Calculated properties

[HSE06] MgZn3Cd2S2Se4 (space group Cm): MgZn5S2Se4–MgCd5S2Se4 mixing energy (Cm endmembers as reference) = 10.10 meV per atom